First-principles data

Calculations on In$_{2}$CdBaCl$_{6}$ [R$\bar{3}$, rhombohedral] with r2SCAN+rVV10 yield a calculated E$_{g}$ (direct) of 3.51 eV. With r²SCAN, we obtain for Mg$_{5}$Li$_{3}$GeSb$_{3}$ [R3m, rhombohedral] a V/N of 23.6 A^3/atom.